PET-MAD-S 1.6 (machine-learned potential) predicts that Ti<sub>8</sub>CN (space group Fm-3m) has an E<sub>f</sub> of -0.62 eV/atom. DFT-LDA gives Ca<sub>3</sub>GeO (space group Imma) (remark: doubtful: it includes the strain energy of another functional's geometry) an E<sub>f</sub> of -1.81 eV/atom. r²SCAN predicts that ordered Ta<sub>0.5</sub>Nb<sub>0.5</sub>W<sub>0.5</sub>Mo<sub>0.5</sub> (space group I4/mmm) (under biaxial strain of -1.5% in the (001) plane, other dimensions fixed) has a near-Fermi-level density of states (DOS, window half-width ≈ 0.2 eV) of 0.584 states/eV per atom, a strain energy E<sub>s</sub> of 13.58 meV atom⁻¹ and an average in-plane stress (tensile positive) of -9.037 GPa. r²SCAN predicts that CsLuO2 (space group P63/mmc) (on the lattice of RbLuO2) has a low-frequency dielectric constant of 13.5.